Simulation summary

crystal & space group & system & theory & work function φ [eV] \\
\hline
Nb$_2$IrB$_2$ & Pnnm, orthorhombic & (031) surface & r2SCAN meta-GGA & 4.44 \\
Y$_2$InSe & Cmcm, orthorhombic & (101) surface & r2SCAN+rVV10 & 3.51 \\
Ti$_3$CuN & Cmcm, orthorhombic & (010) surface & r2SCAN meta-GGA & 4.06 \\
CoIr3 & Pm-3m & (111) surface & r2SCAN meta-GGA & 5.31 \\
Sm$_5$TlGa$_2$ & I4/mcm, tetragonal & (001) surface & r2SCAN meta-GGA & 3.47 \\
Ni$_5$Cu$_6$ & C2/m, monoclinic & (20$\bar{1}$) surface & r2SCAN meta-GGA & 4.49 \\
ScCrC2 & P63/mmc & (10-10) surface & r2SCAN meta-GGA & 3.18 \\
Nb3O & R-3c & (11-23) surface & r2SCAN meta-GGA & 4.13 \\
Mo2Si & I4/mcm & (111) surface & r2SCAN meta-GGA & 4.28 \\
Sr2PbN2 & P42/mbc & (110) surface & r2SCAN meta-GGA & 2.96 \\
Pd2B & Pnnm & (010) surface & r2SCAN meta-GGA & 4.50 \\
In$_2$SbTe & P4/mmm, tetragonal & (111) surface & r2SCAN+rVV10 & 4.51 \\
Sb$_5$Se$_5$S$_2$ & C2/m, monoclinic & (101) surface & r2SCAN meta-GGA & 4.65 \\
Ba3Ge5 & Cmcm & (110) surface & DFT-LDA & 3.00 \\
CoSi$_4$ & I4/mmm, tetragonal & (101) surface, no spin & DFT (PBEsol) & 4.67 \\
Mg$_3$RhIn & Cmcm, orthorhombic & (100) surface & r2SCAN meta-GGA & 3.95 \\